Simulation summary

DD-PBE0 on HSE06 geometries run on diamond cubic Si in Fd-3m, Ag on Si's site, charge +1, spin 1, about Cs symmetry, nucleus: Ag with 4 Si at 2.47 to 2.54 Å, part of the defect, 2.49 Å from the atom with the most spin (remark: transition-metal guests' couplings missed their lab check; the ground state is unsure; the orbital term is left out, and may be large) finished: b(¹⁰⁷Ag) (A∥ = a + 2b) = 7.97 MHz
r2SCAN on HSE06 geometries run on cubic diamond (carbon), substitutional Ag impurity, charge +2, spin 1/2, about C3v symmetry, nucleus: Ag with 12 C at 1.89 to 2.56 Å, part of the defect, 1.89 Å from the atom with the most spin (remark: transition-metal guests' couplings missed their lab check; the orbital term is left out, and may be large) finished: b(¹⁰⁷Ag) (A∥ = a + 2b) = -35.2 MHz